DFT results

Within r2SCAN, Ca2WAl (Pmma) is found to have a calculated density of 4.11 g/cm^3, a ΔE vs. competing phases of 78 meV/atom, an E_coh per atom of 4.01 eV per atom and a D(EF) of 0.56 per eV per atom.

the yttrium copper magnesium oxide YCuMgO3 (No. 14) was studied in r2SCAN, where its calculated density equals 4.55 g/cm^3 and its E_coh per atom equals 5.69 eV per atom.